First-principles data

| Compound | Symmetry | System | Method | Remark | Heat of formation [eV atom⁻¹] | observed |
|---|---|---|---|---|---|---|
| Bi2Sb4Te5Se | P3m1 | - | r2SCAN+D3(BJ) | doubtful: it includes the strain energy of another functional's geometry | -0.2 | - |
| Se3 Te1 Zr2 | - | 2D sheet | RPBE | doubtful: it includes the strain energy of another functional's geometry | -1.2 | - |
| CuPt-ordered GaAlAs2 | R3m | - | MS2 | doubtful: it includes the strain energy of another functional's geometry | -0.5 | - |
| ZnInAlO₄ (zinc indium aluminum oxide) | Imma, No. 74 | - | MACE-MPA-0+D3(BJ) (machine-learned potential) | - | -2.2 | - |
| hafnium nitride (HfN) | P6₃/mmc, No. 194 | - | PBEsol | - | -1.9 | HfN (B1, Fm-3m): formation enthalpy -88.2 kcal/mol (298 K) |
| SnGe (tin germanide) | R-3m, No. 166 | - | PBE+D3 | doubtful: it includes the strain energy of another functional's geometry | 0.0 | - |
| NbAsO5 | Pnma | - | r²SCAN | doubtful: it includes the strain energy of another functional's geometry | -2.1 | - |
| Y₄Bi₃Sb (yttrium bismuth antimonide) | Pm-3m, No. 221 | - | MACE-MPA-0 (machine-learned potential) | - | -1.0 | - |
| K₂PtS₂ (potassium platinum sulfide) | Immm, No. 71 | - | PET-OMat-S (machine-learned potential) | - | -0.9 | - |
| rhombohedral lanthanum gallate | R-3c, No. 167 | - | PBEsol | - | -2.8 | - |
| Li16 Nb1 O1 P8 Ta1 | R3, No. 146 | - | MACE-MPA-0 (machine-learned potential) | - | -0.8 | - |
| ZrSn₃O₈ (zirconium tin oxide) | I-42m, No. 121 | - | revPBE | doubtful: it includes the strain energy of another functional's geometry | -1.8 | - |
| In2 Se1 Te1 | Pmn2₁, No. 31 | - | rev-vdW-DF2 | - | -0.4 | - |
| Br2 N2 Nb1 Ta1 | P3m1, No. 156 | - | LDA | - | -1.0 | - |
| lanthanum orthoantimonate (LaSbO₄) | Pbcn, No. 60 | - | PBE+D3 | - | -2.3 | - |
| intermetallic Co₂AlBi | P2₁, No. 4 | - | PBE | - | 0.1 | - |